{"compound": "In5Co2Ti4", "space_group": "P2/m, No. 10", "method": "r²SCAN", "rigidity modulus [GPa]": 64.6, "Young modulus [GPa]": 160, "Poisson ratio (ν)": 0.24, "D_calc [g cm⁻³]": 7.43, "bulk modulus [GPa]": 103, "A^U": 0.16}
{"compound": "Y6P2TeSe3", "space_group": "C2/m, No. 12", "method": "r²SCAN", "rigidity modulus [GPa]": 48.5, "Young modulus [GPa]": 121, "Poisson ratio (ν)": 0.24, "D_calc [g cm⁻³]": 5.41, "bulk modulus [GPa]": 77.9, "A^U": 0.76}
{"compound": "MnNi3", "space_group": "I4/mmm", "method": "r²SCAN", "rigidity modulus [GPa]": 96.7, "Young modulus [GPa]": 248, "Poisson ratio (ν)": 0.28, "D_calc [g cm⁻³]": 8.56, "bulk modulus [GPa]": 189, "A^U": 1.3}
{"compound": "Sc4MgCu5", "space_group": "P4/mmm", "method": "r²SCAN", "rigidity modulus [GPa]": 43.0, "Young modulus [GPa]": 111, "Poisson ratio (ν)": 0.29, "D_calc [g cm⁻³]": 5.20, "bulk modulus [GPa]": 89.2, "A^U": 0.45}
{"compound": "Al3La5", "space_group": "I4/mcm, No. 140", "method": "r²SCAN", "rigidity modulus [GPa]": 17.6, "Young modulus [GPa]": 45.8, "Poisson ratio (ν)": 0.30, "D_calc [g cm⁻³]": 5.29, "bulk modulus [GPa]": 38.3, "A^U": 0.62}
{"compound": "Ti6ON5", "space_group": "C2/m, No. 12", "method": "r²SCAN", "rigidity modulus [GPa]": 175, "Young modulus [GPa]": 435, "Poisson ratio (ν)": 0.24, "D_calc [g cm⁻³]": 5.41, "bulk modulus [GPa]": 277, "A^U": 0.13}
{"compound": "Sn4MnMg", "space_group": "I4/mcm, No. 140", "method": "r²SCAN", "rigidity modulus [GPa]": 26.9, "Young modulus [GPa]": 68.7, "Poisson ratio (ν)": 0.28, "D_calc [g cm⁻³]": 6.63, "bulk modulus [GPa]": 51.3, "A^U": 0.19}
{"compound": "CoO2", "space_group": "C2/m", "method": "r²SCAN+U+rVV10", "rigidity modulus [GPa]": 44.6, "Young modulus [GPa]": 113, "Poisson ratio (ν)": 0.26, "D_calc [g cm⁻³]": 5.10, "bulk modulus [GPa]": 46.1, "A^U": 11}
{"compound": "Ga2CoTa6", "space_group": "P-62m, No. 189", "method": "r²SCAN", "rigidity modulus [GPa]": 101, "Young modulus [GPa]": 262, "Poisson ratio (ν)": 0.29, "D_calc [g cm⁻³]": 14.4, "bulk modulus [GPa]": 210, "A^U": 0.22}
{"compound": "ordered ScSe0.5S0.5", "space_group": "P63/mmc, No. 194", "method": "r²SCAN", "rigidity modulus [GPa]": 58.4, "Young modulus [GPa]": 146, "Poisson ratio (ν)": 0.25, "D_calc [g cm⁻³]": 4.41, "bulk modulus [GPa]": 98.5, "A^U": 0.43}
{"compound": "Bi2ZnSr2", "space_group": "Ibam, No. 72", "method": "r²SCAN+rVV10", "rigidity modulus [GPa]": 20.2, "Young modulus [GPa]": 51.4, "Poisson ratio (ν)": 0.27, "D_calc [g cm⁻³]": 6.60, "bulk modulus [GPa]": 37.1, "A^U": 0.28}
{"compound": "Pd6SnBi2", "space_group": "I4mm", "method": "r²SCAN", "rigidity modulus [GPa]": 29.8, "Young modulus [GPa]": 81.6, "Poisson ratio (ν)": 0.37, "D_calc [g cm⁻³]": 11.2, "bulk modulus [GPa]": 102, "A^U": 0.58}
{"compound": "InPd6Ba2Ge", "space_group": "C2/m, No. 12", "method": "r²SCAN", "rigidity modulus [GPa]": 25.6, "Young modulus [GPa]": 68.5, "Poisson ratio (ν)": 0.34, "D_calc [g cm⁻³]": 7.97, "bulk modulus [GPa]": 69.4, "A^U": 0.54}
{"compound": "Ga9Ru5Sm2", "space_group": "I4/mmm, No. 139", "method": "r²SCAN", "rigidity modulus [GPa]": 85.3, "Young modulus [GPa]": 215, "Poisson ratio (ν)": 0.26, "D_calc [g cm⁻³]": 9.30, "bulk modulus [GPa]": 149, "A^U": 0.12}
{"compound": "K2ThMo3O12", "space_group": "C2/c", "expt.": "density 4.75 g/cm³ (monoclinically distorted scheelite, from lattice constants, X-ray)", "method": "r²SCAN", "rigidity modulus [GPa]": 22.5, "Young modulus [GPa]": 56.6, "Poisson ratio (ν)": 0.26, "D_calc [g cm⁻³]": 4.72, "bulk modulus [GPa]": 38.1, "A^U": 0.48}
{"compound": "HfVW", "space_group": "Imma", "method": "r²SCAN", "rigidity modulus [GPa]": 54.7, "Young modulus [GPa]": 150, "Poisson ratio (ν)": 0.37, "D_calc [g cm⁻³]": 13.4, "bulk modulus [GPa]": 194, "A^U": 0.17}